Calculated properties

β-Ga2O3 (space group No. 12), complex of N substituting for O and a vacant Ga site, charge +3, at a 4-fold site of Ga and a 3-fold site of O, C1 but nearly Cs symmetry by PBEsol at r2SCAN's lattice (remark: the defect's name may not fit its relaxed structure) → average N–O bond length over 3 bonds to the defect N 1.338 Å